DFT results

| Compound | Symmetry | System | Theory | Surface energy per unit area [J/m2] |
|---|---|---|---|---|
| BeCdHgTe3 | P3m1, No. 156 | (11-20)-oriented surface, t_film = 4.5 Å | DFT (PBE) | 0.08 |